Compound	System	Functional	Lowest Wiberg index of any molybdenum–fluorine bond	Mo–F Wiberg bond index (highest value)	Wiberg bond index (WBI) of the Mo–oxo bond
[MoO2F4]2- (solvent: water)	singlet octahedral complex	ωB97M-V/SMD//B3LYP-D4 with no outer waters	0.37	0.53	1.68